Simulation summary

At the r2SCAN meta-GGA level, Sn-doped Σ7 (21-30)[0001] symmetric tilt grain boundary of hcp Ru (area per solute atom of 0.61 nm²) (remark: not checked against measurements; the host has moments that may be an artifact) shows an E_seg^FS (substitutional site in bulk Ru → as-cleaved surface site, negative = bound) of -2.35 eV.